{"compound": "hexagonal PdTe", "system": "Pd-site Ir (Ir(Pd)), 1 in 16", "method": "WC", "average DOS within approximately ±0.4 eV of the Fermi level [states/eV per atom]": 0.532}